First-principles data

1. SiGe in No. 51: GGA-PBEsol lattice constant a 3.921 angstrom, length of lattice vector b 3.919 angstrom, c-axis length 11.09 angstrom, theoretical density 3.926 g/cm^3, average nearest-neighbor distance 2.392 angstrom
2. Zr3HfO8 in No. 25, -0.75% strain applied along the [100] axis: GGA-PBEsol lattice constant a 3.552 angstrom, length of lattice vector b 7.187 angstrom, c-axis length 5.168 angstrom, theoretical density 7.302 g/cm^3, average nearest-neighbor distance 2.067 angstrom, shortest Hf–neighbor distance in the first coordination shell 2.056 angstrom
3. Ba4HfZrTi2O12 in Amm2, -1% biaxial strain in the (100) plane: GGA-PBE lattice constant a 8.217 angstrom, length of lattice vector b 8.182 angstrom, c-axis length 8.332 angstrom, theoretical density 6.562 g/cm^3, average nearest-neighbor distance 2.144 angstrom, shortest Zr–neighbor distance in the first coordination shell 2.049 angstrom
4. Sb2Te3, sheet, +4% uniaxial strain in its plane, at right angles to a shortest lattice vector: DFT-LDA lattice constant a 4.168 angstrom, length of lattice vector b 10.77 angstrom, average nearest-neighbor distance 2.890 angstrom, vertical height h between the lowest and highest atoms 6.243 angstrom, shortest Sb–neighbor distance in the first coordination shell 2.825 angstrom, longest Sb–neighbour distance in the first coordination sphere 3.309 angstrom
5. FePtNi6 in No. 123, +0.75% strain applied along the [001] axis: GGA-PBE lattice constant a 3.596 angstrom, c-axis length 7.228 angstrom, theoretical density 10.71 g/cm^3, average nearest-neighbor distance 2.507 angstrom, shortest Fe–neighbor distance in the first coordination shell 2.495 angstrom, longest Fe–neighbour distance in the first coordination sphere 2.543 angstrom
6. Si2CO6 in No. 5: DFT-LDA lattice constant a 7.472 angstrom, length of lattice vector b 4.802 angstrom, c-axis length 5.044 angstrom, theoretical density 3.013 g/cm^3, average nearest-neighbor distance 1.479 angstrom, lattice angle β of the conventional cell 91.25 deg
7. TiBr4 in C2/c, -1.2% biaxial strain in the (001) plane: r²SCAN+D3(BJ) lattice constant a 12.13 angstrom, length of lattice vector b 7.449 angstrom, c-axis length 6.349 angstrom, theoretical density 4.255 g/cm^3, average nearest-neighbor distance 2.414 angstrom, shortest Ti–neighbor distance in the first coordination shell 2.342 angstrom [experiment: unstrained TiBr4 (β, Pa-3): density 3.37 g/cm³ (298 K)]
8. Al3PAs2 in No. 156, at 2 GPa: GGA-PBEsol lattice constant a 3.934 angstrom, c-axis length 9.639 angstrom, theoretical density 3.365 g/cm^3, average nearest-neighbor distance 2.393 angstrom, shortest As–neighbor distance in the first coordination shell 2.422 angstrom, longest As–neighbour distance in the first coordination sphere 2.438 angstrom